* (100) LaNiZnSi surface (Cmmm), 10.4 Å film: MACE-MPA-0 (machine-learned potential) surface energy 1.1 J/m2
* (110) fluorite-type AuIn$_{2}$ surface, 11.6 Å film: LDA (remark: doubtful: it includes the strain energy of another functional's geometry) surface energy 0.9 J/m2
* (11$\bar{2}$0) Ag$_{2}$F surface (P$\bar{3}$m1), 5.8 Å film: PET-MAD-S 1.6 (machine-learned potential) surface energy 0.8 J/m2
* rock-salt ZrN (Fm-3m), (001) surface, 13.8 Å film: revPBE (remark: doubtful: it includes the strain energy of another functional's geometry) surface energy 1.2 J/m2
* (001) eta-AuSn$_{4}$ surface (Ccce), 13.1 Å film: PBE surface energy 0.4 J/m2
* (001) rutile HfO$_{2}$ surface, 4.8 Å film: revTPSS (remark: doubtful: it includes the strain energy of another functional's geometry) surface energy 2.4 J/m2
* (11$\bar{2}$0) MgCdSTe surface (R3m), 4.3 Å film: PBEsol surface energy 0.3 J/m2
* (0001) α-Ga$_{2}$O$_{3}$ surface (R$\bar{3}$c), 11.2 Å film: rev-vdW-DF2 (remark: doubtful: it includes the strain energy of another functional's geometry) surface energy 1.3 J/m2
* (111) L12 Cu$_{3}$Pt surface, 4.2 Å film: PBEsol surface energy 1.8 J/m2
* (11$\bar{2}$0) ordered Ga$_{0.5}$Al$_{0.5}$N surface (P3m1), 6.3 Å film: PET-MAD-S 1.6 (machine-learned potential) surface energy 2.2 J/m2
* IrO2 (P42/mnm), (001) surface, 6.4 Å film: LDA surface energy 3.2 J/m2
* (001) PtCu$_{4}$ surface (Immm), 19.7 Å film: PBE surface energy 1.6 J/m2
* (11$\bar{2}$0) AgAlS$_{2}$ surface (P3m1), 8.7 Å film: PBE (remark: doubtful: it includes the strain energy of another functional's geometry) surface energy 0.4 J/m2
* (010) ordered Mg$_{0.5}$Zn$_{0.5}$O surface (Pmc2$_{1}$), 16.8 Å film: MACE-MPA-0 (machine-learned potential) surface energy 1.2 J/m2
* (11$\bar{2}$0) InGaNAs surface (P3m1), 3.7 Å film: PET-OMat-S (machine-learned potential) surface energy -0.1 J/m2
* (11$\bar{2}$0) CdZnSeTe surface (P3m1), 8.5 Å film: PBE+D3(BJ) (remark: doubtful: it includes the strain energy of another functional's geometry) surface energy 0.3 J/m2
* (11$\bar{2}$0) Li$_{2}$GeWO$_{6}$ surface (R$\bar{3}$), 7.6 Å film: PBE surface energy 1.0 J/m2
* (11$\bar{2}$0) TiS surface (P$\bar{6}$m2), 11.2 Å film: PBE (remark: doubtful: it includes the strain energy of another functional's geometry) surface energy 1.7 J/m2
* (010) TaTi$_{2}$C$_{3}$ surface (Immm), 8.8 Å film: PET-MAD-S 1.6 (machine-learned potential) surface energy 1.9 J/m2
* B2 NiMn (Pm-3m), (110) surface, 8.1 Å film: MACE-MPA-0 (machine-learned potential) surface energy 1.7 J/m2
* CoNiGeSi (P21/m), (010) surface, 6.5 Å film: SevenNet-0 (machine-learned potential) surface energy 1.4 J/m2
* (11$\bar{2}$0) InGaS$_{3}$ surface (R3c), 12.7 Å film: PBEsol+D3(BJ) (remark: doubtful: it includes the strain energy of another functional's geometry) surface energy 0.8 J/m2
* (11$\bar{2}$0) AlB2-type CaGa$_{2}$ surface, 4.3 Å film: PET-OMAD-S (machine-learned potential) surface energy 0.9 J/m2
* (100) MnCoSi surface (Pnma), 8.4 Å film: LDA (remark: doubtful: it includes the strain energy of another functional's geometry) surface energy 2.8 J/m2
* (11$\bar{2}$0) BaTiNi$_{2}$Sb$_{2}$ surface (R3m), 8.5 Å film: PBE (remark: doubtful: it includes the strain energy of another functional's geometry) surface energy 0.9 J/m2
* InBi (P4/nmm), (100) surface, 7.5 Å film: PBEsol (remark: doubtful: it includes the strain energy of another functional's geometry) surface energy 0.5 J/m2
* (100) Co$_{3}$Ag surface (Pmmn), 8.2 Å film: LDA (VWN) (remark: doubtful: it includes the strain energy of another functional's geometry) surface energy 2.2 J/m2
* CoPd (Pmmn), (100) surface, 5.3 Å film: optB88-vdW (remark: doubtful: it includes the strain energy of another functional's geometry) surface energy 2.1 J/m2
* (010) HfWO$_{4}$ surface (Cmmm), 6.9 Å film: WC (remark: doubtful: it includes the strain energy of another functional's geometry) surface energy 1.0 J/m2
* (110) IrRhAl$_{2}$ surface (P4/mmm), 8.4 Å film: PBEsol surface energy 2.1 J/m2
* BiRuO3 (R3c), (11-20) surface, 11.6 Å film: RPBE (remark: doubtful: it includes the strain energy of another functional's geometry) surface energy 0.8 J/m2
* PdAuSn2 (P-3m1), (11-20) surface, 8.3 Å film: PET-OMat-S (machine-learned potential) surface energy 0.6 J/m2